bare (100)-oriented Si surface reconstructed into a p(2×2) pattern of tilted dimers, SnCl4 adsorbed, cell footprint 1.18 nm² by r2SCAN+rVV10 (remark: a lower, reacted state exists) => shortest distance from the molecule's Cl to the surface's Si 2.45 Å, elongation of the molecule's most stretched Sn-Cl bond on adsorption 6 %